Ta2O5 (Pmmn, No. 59), +1.5% [010] uniaxial strain / GAM / strain energy Es: 1.808 meV/atom / uniaxial normal stress (compression negative): 2.826 GPa
ThOsH6 (R-3m), +2% biaxial strain in the (10-10) plane / r²SCAN+rVV10 / strain energy Es: 4.509 meV/atom / average in-plane normal stress (+ tensile, − compressive): 4.078 GPa
chalcopyrite AgGaTe2, -1.5% [110] uniaxial strain / MACE-MPA-0 (machine-learned potential) / strain energy Es: 0.895 meV/atom / uniaxial normal stress (compression negative): -0.602 GPa
Pb6S3SeTe2 (C2/m, No. 12), +1.8% shear deformation between [010] and [100] / PET-OMat-S (machine-learned potential) / strain energy Es: 1.198 meV/atom / shear stress τ: 0.717 GPa
Cs2HgPo2 (C2/m, No. 12), +1.5% [001] uniaxial strain / PET-MAD-S 1.6 (machine-learned potential) / strain energy Es: 0.684 meV/atom / uniaxial normal stress (compression negative): 0.121 GPa
Ga2AlN2P (Imm2, No. 44), ε_biax = +2.4% in the (001) plane / PET-MAD-S 1.6 (machine-learned potential) / strain energy Es: 9.070 meV/atom / average in-plane normal stress (+ tensile, − compressive): 4.233 GPa
Mg4SeTe3 (I-42m), +0.8% biaxial strain in the (001) plane / r²SCAN / strain energy Es: 0.496 meV/atom / average in-plane normal stress (+ tensile, − compressive): 0.310 GPa
Mg2AlGa3O8 (R-3m, No. 166), +1.5% shear deformation between [11-20] and [1-100] / MS1 / strain energy Es: 0.839 meV/atom / shear stress τ: 1.691 GPa
alpha′-Ag3In, +1.8% shear deformation between [110] and [001] / PET-MAD-S 1.6 (machine-learned potential) / strain energy Es: 0.548 meV/atom / shear stress τ: 0.544 GPa
PdMn7 (Fm-3m, No. 225), ε_biax = -3% in the (001) plane / LDA (remark: doubtful) / strain energy Es: 22.38 meV/atom / average in-plane normal stress (+ tensile, − compressive): -14.40 GPa
Ir5Al4Ge (P4/mmm, No. 123), uniaxial strain ∥ [110]: +2%, transverse dimensions constant / GGA-PBEsol (remark: doubtful: the k-mesh, or the interpolation on it, may be too coarse) / strain energy Es: 5.568 meV/atom
SiGe (R-3m, No. 166), ε_biax = +3% in the (11-20) plane / Tersoff (force field) / strain energy Es: 21.02 meV/atom / average in-plane normal stress (+ tensile, − compressive): 5.036 GPa
zinc-blende CdSe (F-43m, No. 216), uniaxial strain ∥ [111]: -2.4%, transverse dimensions constant / r²SCAN / strain energy Es: 4.817 meV/atom / uniaxial normal stress (compression negative): -1.994 GPa
cubic perovskite KTaO3, +1% [111] uniaxial strain / GGA-PBEsol / strain energy Es: 1.005 meV/atom / uniaxial normal stress (compression negative): 2.548 GPa
Ca2SnTe3 (Immm, No. 71), +1% [010] uniaxial strain / PET-OMAD-S (machine-learned potential) / strain energy Es: 0.961 meV/atom / uniaxial normal stress (compression negative): 0.969 GPa
SrZrSO6 (P312, No. 149), +1.2% shear deformation between [11-20] and [0001] / r²SCAN / strain energy Es: 0.239 meV/atom / shear stress τ: 0.483 GPa